Q: What does DFT (r2SCAN) give for tetragonal NiCuZn [P4mm, no. 99]?
A: The phonon-limited resistivity at 300 K is 4.2 μΩ cm.

Task: estimate the DFT (r2SCAN) result for 1T-NiTe2 [P-3m1, no. 164].
Answer: phonon-limited resistivity at 300 K 26.1 μΩ cm

Task: estimate the DFT (PBEsol) result for rhombohedral PtTe [R-3m, no. 166].
Answer: phonon-limited resistivity at 300 K 26.0 μΩ cm

Task: estimate the DFT (PBEsol) result for rhombohedral SrHfP2 [R-3m, no. 166].
Answer: phonon-limited resistivity at 300 K 31.7 μΩ cm

Task: estimate the DFT (PBEsol) result for hexagonal Au5Cd [P-62m, no. 189].
Answer: phonon-limited resistivity at 300 K 4.5 μΩ cm

Q: What does DFT (r2SCAN) give for NiAs-type TiAs [P63/mmc, no. 194]?
A: The phonon-limited resistivity at 300 K is 33.2 μΩ cm.

Task: estimate the DFT (r2SCAN) result for tetragonal CaRu2Al2B [P4/mmm, no. 123].
Answer: phonon-limited resistivity at 300 K 19.6 μΩ cm

Q: What does DFT (PBEsol) give for tetragonal PdPtZn2 [P4/mmm, no. 123]?
A: The phonon-limited resistivity at 300 K is 3.7 μΩ cm.

Q: What does DFT (r2SCAN) give for tetragonal PaAs2 [P4/nmm, no. 129]?
A: The phonon-limited resistivity at 300 K is 32.1 μΩ cm.

Task: estimate the DFT (PBEsol) result for trigonal LaYCd2In2 [P3m1, no. 156].
Answer: phonon-limited resistivity at 300 K 27.6 μΩ cm

Task: estimate the DFT (r2SCAN) result for Na4IrGe [P4/nmm].
Answer: phonon-limited resistivity at 300 K 13.7 μΩ cm

Task: estimate the DFT (r2SCAN) result for MoPt [Pmma].
Answer: phonon-limited resistivity at 300 K 17.5 μΩ cm

Q: What does DFT (PBEsol) give for trigonal KCeNi2P2 [P-3m1, no. 164]?
A: The phonon-limited resistivity at 300 K is 24.9 μΩ cm.

Task: estimate the DFT (r2SCAN) result for γ-ZrH [P42/mmc, no. 131].
Answer: phonon-limited resistivity at 300 K 24.6 μΩ cm

Q: What does DFT (r2SCAN) give for Li2Be3Si [P63/mmc]?
A: The phonon-limited resistivity at 300 K is 14.0 μΩ cm.

Task: estimate the DFT (r2SCAN) result for NbV2 [Fd-3m].
Answer: phonon-limited resistivity at 300 K 99.8 μΩ cm